Formula, Space group, System, Method, Remark, Result
amorphous In-Ga-Zn-O (In:Ga:Zn = 2:1:2), -, "Zn atom (bonded to 4 O; 3.98 Å from the defect) at an O vacancy holding one H (charge +1; as H on metal; the missing O was bonded to 1 In, 1 Ga and 1 Zn; nearest metals Ga at 1.6 Å, Zn at 2.0 Å, In at 2.4 Å, Zn at 3.5 Å and Zn at 3.7 Å)", HSE06 on r2SCAN geometries, such values missed their lab check; a learned potential made the glass, ⁶⁷Zn NQCC (C_Q) -23.2 MHz
bulk solid ZrF₄, C2/c, etch reaction ZrF4(s) + CO(g) → ZrF4(CO)(g), r2SCAN+rVV10, -, energy of the overall reaction per atom removed 2.25 eV
"aq. ClO⁻ oxidation of Ge(SiH₃)(OH)₂-SiH₃ (Ge-Si bond, cluster model for SiGe)", -, "explicit solvation by 3 extra waters, 1 molar etchant, oxidation in more than one elementary step", ωB97M-V/SMD//B3LYP-D4, this method missed its lab check; ωB97M-V's barriers for Ge and SiGe are far above those from measured etch rates, Gibbs free energy barrier at 25 °C (largest rise from the reactants or any preceding minimum) 41.7 kJ/mol; log10 of the Eyring rate constant per bond (s⁻¹) at 25 °C and 1 M etchant 5.5; log_10 of the per-bond second-order Eyring rate constant (M⁻¹ s⁻¹) at 25 °C in the dilute limit 5.5
amorphous SiO2 with 4.1 OH per nm², -, "etch step (*O)Si(OH)3 + H2O(g) → *OH + Si(OH)4(g) (H2O breaking the last Si-O back bond; once the site has reacted with 2 H2O), at the Si that starts bonded to O at 1.61, O at 1.61, O at 1.63 and O at 1.65 Å, whose 1.63 Å bond breaks, 1.45 nm² cell", HSE06-D3(BJ)//r2SCAN+rVV10 with a ωB97M-V cluster correction, "r2SCAN+rVV10 missed its lab check on barriers; a better way to the gas may need less; one patch of a glass that a learned potential made; one site of one small amorphous model; the surface is metastable, as it has a lower form", "overall energy barrier (largest increase from any state to a subsequent one, including desorption) 1.68 eV"